[GGA-PBE] Be₂Fe (#189): modulus of rigidity = 109 GPa, elastic modulus = 272 GPa
[r2SCAN+rVV10] cadmium metaphosphate (#61): modulus of rigidity = 31 GPa, elastic modulus = 80 GPa
[r²SCAN] Au3In (Pmmn): modulus of rigidity = 18 GPa, elastic modulus = 53 GPa
[r²SCAN] As₃Mo₃Na₂Rb (#11), treated as non-magnetic: modulus of rigidity = 16 GPa, elastic modulus = 43 GPa
[r²SCAN] Hg₂La (#191), treated as non-magnetic: modulus of rigidity = 23 GPa, elastic modulus = 60 GPa
[r2SCAN+rVV10] CoNi₃O₈Tl (#166): modulus of rigidity = 33 GPa, elastic modulus = 87 GPa
[r2SCAN+rVV10] SeO2 (P42/mbc): modulus of rigidity = 15 GPa, elastic modulus = 38 GPa
[r2SCAN+rVV10] NaV2O5 (Pmmn): modulus of rigidity = 43 GPa, elastic modulus = 105 GPa
[r²SCAN] ReRu (#51): modulus of rigidity = 212 GPa, elastic modulus = 534 GPa
[r²SCAN] LaNi4Si (Cmmm): modulus of rigidity = 58 GPa, elastic modulus = 154 GPa
[r²SCAN] Ir₂ScSn₂ (#164): modulus of rigidity = 63 GPa, elastic modulus = 166 GPa
[r²SCAN] cadmium tetraphosphide (#14): modulus of rigidity = 32 GPa, elastic modulus = 83 GPa